At the HSE06 level, Co1 In1 Pd2 (space group P4/mmm) shows an incompressibility of 139 GPa. At the GGA-PBEsol level, Sr2In6Ga (space group P-3m1) (on the lattice of Sr2In6Sn) shows an incompressibility of 33 GPa. According to PET-OMat-S (machine-learned potential), Co3 Fe1 Ni2 (space group Amm2) has an incompressibility of 86 GPa. At the PET-OMat-S (machine-learned potential) level, Ge1 Ni3 Si2 (space group Pmm2) (remark: doubtful) shows an incompressibility of 159 GPa. According to MACE-MPA-0 (machine-learned potential), Ca4 Ga1 Ni4 (space group C2/m) has an incompressibility of 47 GPa. According to EAM (force field), Co5 Cu1 Pt1 (space group I4mm) has an incompressibility of 171 GPa. At the MACE-MPA-0 (machine-learned potential) level, CuInGe2O6 (space group R3) shows an incompressibility of 134 GPa. According to GGA-PBEsol, Co1 Ir1 Ta1 (space group P63/mmc) has an incompressibility of 303 GPa. According to SevenNet-l3i5 (machine-learned potential), In1 Lu4 Pd5 (space group P4/mmm) (keeping the Sc4Pd5In lattice) has an incompressibility of 153 GPa. At the PET-OMat-S (machine-learned potential) level, Al1 Cu1 Fe1 Ti1 (space group F-43m) shows an incompressibility of 132 GPa. At the HSE12s level, Al2 C2 Nb3 W1 (space group P3m1) shows an incompressibility of 203 GPa. At the MACE-MPA-0 (machine-learned potential) level, In4 La2 Rh1 Si2 (space group I4/mmm) shows an incompressibility of 67 GPa. According to GGA-PBEsol, As1 Lu1 O3 (space group R3m) has an incompressibility of 79 GPa. At the GGA-PBEsol level, titanium tritelluride (space group P4/mmm) (keeping the SnTe3 lattice) shows an incompressibility of 33 GPa. According to PET-OMat-S (machine-learned potential), ScTi2BiO6 (space group I4mm) has an incompressibility of 96 GPa. At the r2SCAN+D3(BJ) level, Ag2SnCl6 (space group R-3) shows an incompressibility of 20 GPa. According to GGA-PBEsol, TaRh5 (space group Cmmm) has an incompressibility of 287 GPa. According to MACE-MPA-0 (machine-learned potential), Bi1 Na1 O6 Sn2 (space group C2/m) has an incompressibility of 48 GPa. At the HSE12s level, Al4 Gd1 In2 Y1 (space group P4/mmm) shows an incompressibility of 70 GPa. According to GGA-PBEsol, Cs1 Hg2 Te4 Tl1 (space group I222) has an incompressibility of 13 GPa. According to LDA, SiTe (space group Cmc21) (started as Cmc21) has an incompressibility of 33 GPa. According to SevenNet-0 (machine-learned potential), ordered PdS0.5Se0.5 (space group P-4m2) has an incompressibility of 85 GPa. According to r²SCAN, Cd3BN3 (space group P4/mmm) has an incompressibility of 118 GPa. According to MACE-MPA-0 (machine-learned potential), Al1 Au1 Ge1 Se4 (space group I-4) has an incompressibility of 34 GPa.